Crystal & Space group & Functional & Result \\
\hline
strontium technetium oxide (Sr$_7$Tc$_8$O$_{24}$) & Pm$\bar{3}$m & r²SCAN & density 6.07 g/cm³; energy above competing phases 17 meV/atom; cohesive energy 5.68 eV/atom; states at Fermi level 0.41 per eV per atom \\
magnesium palladium indium antimonide (MgPdInSb$_3$) & P2$_1$ & r²SCAN+rVV10 & theoretical band gap 0.00 eV \\